DFT results

1. EuTlHfF$_7$ in Cmcm: PBE+U max. atomic spin moment m$_s$ 6.740 Bohr magnetons
2. ordered Sn$_{0.125}$Si$_{0.875}$ in R3m, +2% biaxial (0001) strain at constant perpendicular cell length: GFN1-xTB (tight binding) energy relative to the unstrained structure 9.718 meV/atom, mean biaxial stress (tension positive) 3.132 GPa
3. Sr$_2$ZrPbO$_6$ in P4/mmm: DFT-PBE electron effective mass 0.21 m₀
4. W2MoSi6 in C222, +2% biaxial strain in the (001) plane: DFT-PBE V/N 14.0 Å³/atom
5. HgGe$_4$S$_5$ in I4/mmm: DFT-r2SCAN V/N 20.6 Å³/atom
6. Ti$_4$Ir$_5$Ni in P4/mmm: RPBE degree of spin polarisation around E$_F$ -6.33 %
7. Fe$_4$Sn$_2$O$_9$F$_2$ in C2/m: DFT-r2SCAN total magnetic moment per atom 0.00 μB/atom
8. AlB5N6 in P-62m: DFT (LDA) calculated band gap 3.69 eV